Computed values

Crystal; Space group; System; Functional; Isotropic HFCC for ¹³C [MHz]; Dipolar part of the ¹³C hyperfine interaction, (A∥ − A_iso)/2 [MHz]; Site spin magnetisation (Voronoi-cell integration) [electrons]
4H-SiC; P63mc; S on C's site next to vanadium (V, which isn't a vacancy) on Si's site, 4H polytype, charge +1, spin 1, on the quasi-cubic site of C and the quasi-cubic site of Si, about C3v symmetry, nucleus: C with 4 Si at 1.87 to 1.89 Å, 4.05 Å from the atom with the most spin, mean of 6 alike; PBEsol on HSE06 geometries; 4.29; 0.54; 0.008
carbon; Fd3̄m; point defect Rh_C, charge 0, spin 1/2, about C3v symmetry, nucleus: C with 4 C at 1.48 to 1.55 Å, 4.34 Å from the atom with the most spin, mean of 3 alike; DD-PBE0 on HSE06 geometries; 11.0; 1.57; 0.017